DFT results

crystal; space group; system; theory; remark; result
AlIn3GeO8; Cm, No. 8; fixed AlGa3GeO8 cell; hybrid DFT (HSE06); -; calculated smallest direct gap 3.835 eV
RbLiCdS2; I-4m2, No. 119; -; DFT (r2SCAN); -; "lattice constant a 4.197 Å; lattice constant c 13.86 Å; density 3.659 g/cm³; mean distance to the nearest neighbour 2.755 Å"
Cu2ZrSeS2; Cm, No. 8; -; AM05; doubtful: it includes the strain energy of another functional's geometry; energy of mixing from Cu2ZrS3 and Cu2ZrSe3 in the C2/m structure -0.148 meV/atom
ZrHfZn; I4mm, No. 107; -; hybrid DFT (HSE06); -; "density of states within about 0.2 eV of the Fermi level 0.596 states/eV per atom; mean Fermi velocity 4.535 10⁵ m/s; shear modulus (Hill average) 63.00 GPa; Young's modulus (Hill average) 158.2 GPa; elastic constant C11 183.1 GPa; elastic constant C12 51.26 GPa"
NiAg2Sn2; P-6m2, No. 187; -; HSE12; -; calculated band gap 0.00 eV
YCuMnGe2; I-4m2, No. 119; +1.5% [110] uniaxial strain; hybrid DFT (HSE06); -; calculated band gap 0.00 eV
Rb2SrSnPbSe4; Cm, No. 8; -; mBJ; -; calculated band gap 1.40 eV
TlSe-type thallium indium telluride; -; -; WC; doubtful: the gap is so narrow that the bands may be crossed or inverted; calculated smallest direct gap 0.332 eV